Be/Sn co-doped zinc-blende AlN (25% Be and 25% Sn, as fractions of cation sites) (fully relaxed, single Al<sub>24</sub>Be<sub>12</sub>Sn<sub>12</sub>N<sub>48</sub> SQS) was studied in r²SCAN+rVV10 (remark: not checked against measurements), where its energy relative to the wurtzite phase equals 28.9 meV per formula unit.
Sr/Si co-doped zinc-blende AlN (8.33% Sr and 8.33% Si, as fractions of cation sites) (fully relaxed, single Al<sub>40</sub>Sr<sub>4</sub>Si<sub>4</sub>N<sub>48</sub> SQS) was studied in DFT (r2SCAN) (remark: not checked against measurements), where its energy relative to the wurtzite phase equals 27.1 meV per formula unit.
Zn/Ge co-doped zinc-blende AlN (25% Zn and 25% Ge, as fractions of cation sites) (fully relaxed, single Al<sub>24</sub>Zn<sub>12</sub>Ge<sub>12</sub>N<sub>48</sub> SQS) was studied in DFT (LDA) (remark: not checked against measurements), where its energy relative to the wurtzite phase equals 5.1 meV per formula unit.
Within DFT (LDA), zinc blende ZnO with Na on 16.7% of the cation sites and B on 16.7% of the cation sites (stress-free, one quasi-random Zn32Na8B8O48 cell) (remark: not checked against measurements) is found to have an energy relative to the wurtzite phase of 1.9 meV per formula unit.
Be-Ge co-doped h-BN-like GaN (4.17% Be, 4.17% Ge of cation sites), constrained to be planar (fully relaxed, single Ga<sub>44</sub>Be<sub>2</sub>Ge<sub>2</sub>N<sub>48</sub> SQS) was studied in DFT (LDA) (remark: not checked against measurements), where its energy relative to the wurtzite phase equals 475.3 meV per formula unit.
Ca-Ti co-doped h-BN-like Al<sub>0.67</sub>Sc<sub>0.33</sub>N (4.17% Ca, 4.17% Ti of cation sites), constrained to be planar (fully relaxed, single Al<sub>28</sub>Sc<sub>16</sub>Ti<sub>2</sub>Ca<sub>2</sub>N<sub>48</sub> SQS) was studied in DFT (r2SCAN) (remark: not checked against measurements), where its energy relative to the wurtzite phase equals 65.4 meV per formula unit.
Within DFT (r2SCAN), sphalerite-type Al<sub>0.75</sub>Sc<sub>0.25</sub>N with 2.08% Hf occupancy of the cation sites and 2.08% C occupancy of the anion sites (fully relaxed, single Al<sub>35</sub>Sc<sub>12</sub>HfCN<sub>47</sub> SQS) (remark: not checked against measurements) is found to have an energy relative to the wurtzite phase of 105.0 meV per formula unit.
Within DFT (r2SCAN), rs-AlN with 25 cation% Mg and 25 cation% Zr (fully relaxed, single Al<sub>24</sub>Mg<sub>12</sub>Zr<sub>12</sub>N<sub>48</sub> SQS) (remark: the same calculation in r2SCAN+rVV10 missed its lab check) is found to have an energy relative to the wurtzite phase of -39.9 meV per formula unit.